Compound & Symmetry & Case & Method & D(E) averaged from about 0.4 eV below to about 0.4 eV above E$_F$ [states/eV per atom] \\
\hline
CsRbCd$_2$SbP & No. 164 & in the unit cell of CsRbZn$_2$SbP & SOGGA & 0.176 \\